First-principles data

According to OFR2, rhombohedral Al4P3As (No. 160) has an energy of formation of -0.6 eV per atom.
At the DD-r2SCANH level, rhombohedral lithium bismuth sulfide LiBiS2 (No. 166) (+0.75% biaxial strain in the (0001) plane) shows a calculated band gap of 2.2 eV.